First-principles data

Q: What does PBEsol give for a neutral W antisite on the vanadium site in W4VCN4 [P3m1] (40-atom cell, chemical potentials of the pure elements)?
A: The E_f is 2.11 eV.

Task: estimate the r2SCAN+SOC result for a neutral Zn vacancy (4-fold site) in Sr2Pt4Zn3Al [P-4m2] (40-atom cell, from the pure elements) (remark: doubtful: it includes the strain energy of another functional's geometry).
Answer: E_f 1.60 eV

Q: What does r2SCAN+rVV10 give for a neutral vacancy on the Pd sublattice (site 1 of 3) in Ni2PdSe2 [C2/m] (40-atom cell, chemical potentials of the pure elements)?
A: The E_f is 0.76 eV.

Task: estimate the PBEsol result for a neutral vacancy on the Ti sublattice in TiSi2NbC4 [P3m1] (32-atom cell, chemical potentials of the pure elements).
Answer: E_f 6.40 eV

Task: estimate the HSE06 result for a neutral Ru antisite on the Hf site (14-fold site) in In2RuHf6 [P-62m] (27-atom cell, chemical potentials of the pure elements) (remark: doubtful: it includes the strain energy of another functional's geometry).
Answer: E_f 0.28 eV

Q: What does MACE-MPA-0 (machine-learned potential) give for a neutral vacancy on the O sublattice in ZrSc3O [Pm-3m] (35-atom cell, chemical potentials of the pure elements)?
A: The E_f is 5.69 eV.

Q: What does r²SCAN give for a neutral interstitial Ar atom in SnAlMg14 [Amm2] (32-atom cell, chemical potentials of the pure elements)?
A: The E_f is 4.74 eV.

Task: estimate the LDA result for a neutral vacancy on the Ni sublattice (next to 8 Al and 6 Ni) in Al2CuNi3 [P4/mmm] (24-atom cell, chemical potentials of the pure elements) (remark: doubtful: it includes the strain energy of another functional's geometry).
Answer: E_f 1.49 eV

Q: What does HSE06 give for a neutral vacancy on the C sublattice (site 1 of 2) in Y8C4Bi [C2/m] (26-atom cell, chemical potentials of the pure elements) (remark: doubtful: it includes the strain energy of another functional's geometry)?
A: The E_f is 1.18 eV.

Q: What does r2SCAN+D3(BJ) give for a neutral vacancy on the N sublattice (next to 2 Al, 1 Ga and 1 In) in Al2Ga3In2N7 [Cm] (42-atom cell, chemical potentials of the pure elements) (remark: doubtful: it includes the strain energy of another functional's geometry)?
A: The E_f is 4.45 eV.

Task: estimate the r²SCAN result for a neutral Ir antisite on the Ni site (next to 4 Co, 4 Ir and 4 Ni) in Ni3Co3IrMo [P-4m2] (32-atom cell, chemical potentials of the pure elements).
Answer: E_f -0.08 eV

Task: estimate the SCAN+rVV10 result for a neutral vacancy on the Te sublattice (next to 2 Cd and 2 Zn) in ordered Cd0.25Zn0.75Te [Pmm2] (32-atom cell, chemical potentials of the pure elements) (remark: doubtful: it includes the strain energy of another functional's geometry).
Answer: E_f 2.49 eV

Q: What does optPBE-vdW give for a neutral vacancy on the Al sublattice (site 7 of 7) in ordered In0.125Al0.875P0.625As0.375 [Cm] (32-atom cell, chemical potentials of the pure elements) (remark: doubtful: it includes the strain energy of another functional's geometry)?
A: The E_f is 3.92 eV.

Task: estimate the LDA result for a neutral Cu interstitial in CuGa5 [I4/mcm] (24-atom cell, Cu-rich).
Answer: E_f 0.65 eV

Task: estimate the r2SCAN+SOC result for a neutral vacancy on the Te sublattice in a sheet of ordered W0.5Mo0.5SeTe (36-atom cell, chemical potentials of the pure elements) (remark: doubtful: it includes the strain energy of another functional's geometry).
Answer: E_f 2.16 eV

Q: What does MACE-MPA-0+D3(BJ) (machine-learned potential) give for a neutral vacancy on the O sublattice in CdBa2TeO6 [R-3] (30-atom cell, chemical potentials of the pure elements)?
A: The E_f is 3.09 eV.

Task: estimate the LDA result for a neutral Te vacancy in Rb2PbTe2 [Ibam] (30-atom cell, from the pure elements) (remark: doubtful: it includes the strain energy of another functional's geometry).
Answer: E_f 1.93 eV

Q: What does PET-MAD-S 1.6 (machine-learned potential) give for a neutral Cu vacancy in Ca2MgCu2 [P-3m1] (30-atom cell, from the pure elements)?
A: The E_f is 0.28 eV.

Q: What does SCAN+rVV10 give for a neutral vacancy on the Cu sublattice (site 2 of 2) in Cu2NiSr [R3m] (32-atom cell, chemical potentials of the pure elements) (remark: doubtful: it includes the strain energy of another functional's geometry)?
A: The E_f is 1.03 eV.

Q: What does r²SCAN give for a neutral vacancy on the Ga sublattice (site 4 of 6) in ordered In0.125Ga0.75Al0.125P [P1] (32-atom cell, chemical potentials of the pure elements)?
A: The E_f is 3.03 eV.

Q: What does optB88-vdW give for a neutral Sn antisite on the Bi site in BiSn2SbSe5 [Cm] (36-atom cell, chemical potentials of the pure elements) (remark: doubtful: it includes the strain energy of another functional's geometry)?
A: The E_f is -0.12 eV.

Q: What does HSE06+D3(BJ) give for a neutral vacancy on the Ga sublattice (site 1 of 4) in ordered In0.5Ga0.5Se0.125Te0.875 [Pm] (32-atom cell, chemical potentials of the pure elements) (remark: doubtful: it includes the strain energy of another functional's geometry)?
A: The E_f is 2.22 eV.

Q: What does MS-B86bl give for a neutral W antisite on the Al site in AlMo3W2N6 [P3m1] (48-atom cell, chemical potentials of the pure elements) (remark: doubtful: it includes the strain energy of another functional's geometry)?
A: The E_f is 2.82 eV.

Q: What does OFR2 give for a neutral Se antisite on the W site (site 1 of 3) in ordered W0.75Mo0.25Se0.25Te1.75 [P3m1] (36-atom cell, chemical potentials of the pure elements) (remark: doubtful: it includes the strain energy of another functional's geometry)?
A: The E_f is 2.81 eV.